Computed values

| formula | space group | theory | magnetic moment [μB/atom] |
|---|---|---|---|
| YHf$_5$N$_6$ | C2/m | r2SCAN | 0.00 |